Computed values

Task: estimate the r²SCAN+rVV10 result for Ge₃SiTe₅ (space group R3̄m, rhombohedral).
Answer: ΔH_f 0.02 eV per atom

Q: What does DFT-r2SCAN give for MgCuO₂ (space group I4₁/amd, tetragonal)?
A: The ΔH_f is -1.82 eV per atom.

Q: What does r²SCAN+rVV10 give for O1-nickel(IV) oxide?
A: The ΔH_f is -0.93 eV per atom.

Task: estimate the DFT-r2SCAN result for Nb₅Ba₂O₉ (space group P4/mmm, tetragonal).
Answer: ΔH_f -2.82 eV per atom

Task: estimate the DFT-r2SCAN result for Ti₆NiN₇ (space group I4/mmm, tetragonal).
Answer: ΔH_f -1.65 eV per atom

Q: What does DFT-r2SCAN give for Bi₂CaSiO₆ (space group P2₁, monoclinic)?
A: The ΔH_f is -2.27 eV per atom.

Task: estimate the r²SCAN+rVV10 result for Sn5Te4 (space group R-3m).
Answer: ΔH_f -0.17 eV per atom

Q: What does DFT-r2SCAN give for NiSi₃ (space group R3̄m, rhombohedral)?
A: The ΔH_f is -0.20 eV per atom.

Task: estimate the r²SCAN+U result for Rh₂Ga₂FeCu₃O₉ (space group P6̄m2, hexagonal).
Answer: ΔH_f -1.32 eV per atom

Q: What does DFT-r2SCAN give for Ti₁₃Sc₉N₂₆ (space group C2/m, monoclinic)?
A: The ΔH_f is -1.85 eV per atom.

Task: estimate the r²SCAN+rVV10 result for Cu₄NiP₂ (space group R3̄m, rhombohedral).
Answer: ΔH_f -0.12 eV per atom

Task: estimate the DFT-r2SCAN result for Mg₄Y₂C₃Se (space group P3̄m1, trigonal).
Answer: ΔH_f -0.26 eV per atom

Task: estimate the DFT-PBEsol result for RhPbO₃ (space group Pnma, orthorhombic).
Answer: ΔH_f -0.86 eV per atom

In experiments on Ni2P (P-62m), the formation enthalpy is -44.17 kcal/mol (298 K).
Q: What does r²SCAN+rVV10 give for Fe2P-type dinickel phosphide?
A: The ΔH_f is -0.51 eV per atom.

Task: estimate the r²SCAN+rVV10 result for Ru3S5F2 (space group P21).
Answer: ΔH_f -1.00 eV per atom

Q: What does DFT-r2SCAN give for Co₃V₅Y (space group Pmm2, orthorhombic)?
A: The ΔH_f is -0.11 eV per atom.

Q: What does DFT-r2SCAN give for Co₂CrNb (space group I4/mmm, tetragonal)?
A: The ΔH_f is -0.04 eV per atom.

Q: What does DFT-r2SCAN give for Fe2Co2B (space group Amm2)?
A: The ΔH_f is -0.17 eV per atom.

Task: estimate the DFT-r2SCAN result for Au₂Zn₂O₃ (space group P1̄, triclinic).
Answer: ΔH_f -0.84 eV per atom

Task: estimate the DFT-r2SCAN result for MnMoO6 (space group Pc).
Answer: ΔH_f -1.50 eV per atom

Q: What does r²SCAN+rVV10 give for SnZrF₆ (space group Cmce, orthorhombic) (treated as non-magnetic)?
A: The ΔH_f is -3.40 eV per atom.

Task: estimate the DFT-r2SCAN result for VAlMgO₄ (space group Imma, orthorhombic).
Answer: ΔH_f -2.99 eV per atom

Q: What does DFT-r2SCAN give for Cu₂Li₂O₃ (space group Pnnm, orthorhombic)?
A: The ΔH_f is -1.28 eV per atom.

Q: What does r²SCAN+rVV10 give for Hf16O31(O2) (space group P1) (no spin)?
A: The ΔH_f is -3.74 eV per atom.

Q: What does r²SCAN+rVV10 give for PdMn₂ (space group I4/mmm, tetragonal)?
A: The ΔH_f is -0.34 eV per atom.

Task: estimate the DFT-r2SCAN result for ZnCu₂Ge₂ (space group P6₃/mmc, hexagonal).
Answer: ΔH_f 0.10 eV per atom

Task: estimate the DFT-r2SCAN result for RuAg₄O₅ (space group P1̄, triclinic).
Answer: ΔH_f -0.44 eV per atom

Q: What does r²SCAN+rVV10 give for TmWO3(PO4) (space group P21/c)?
A: The ΔH_f is -2.90 eV per atom.

Q: What does r²SCANh give for ReInBaO₆ (space group P3̄1c, trigonal)?
A: The ΔH_f is -2.09 eV per atom.

Task: estimate the DFT-r2SCAN result for CoCaGe (space group P4/nmm, tetragonal).
Answer: ΔH_f -0.43 eV per atom

Q: What does r²SCAN+rVV10 give for Cd₆LiNa₁₁Ge₆S₂₄ (space group P1, triclinic)?
A: The ΔH_f is -0.93 eV per atom.

Q: What does r²SCAN+U give for SrMnGa2O6 (space group Pnma)?
A: The ΔH_f is -2.30 eV per atom.